DFT results

We ran r2SCAN ΔSCF on r2SCAN+rVV10 geometries on a surface C atom (bonded to 3 H, and to S of the adsorbate; 0.8 Å below the adsorbate-free surface's top heavy atom) beside reacted SO2 (turned into CH3O2S (with CH3 from the slab, on Si)) on (101) face of alpha-cristobalite SiO2 with 2.4 O-bound trimethylsilyl groups and 2.4 OH groups per square nanometre (adsorption density 0.61 nm⁻²) (remark: its lab check passed, but had no case like this; one of several forms of this termination; other products may be lower) and found that its C 1s binding energy (referenced to the vacuum level of the adsorbate-free surface, calibrated to one measured line) is 289.69 eV.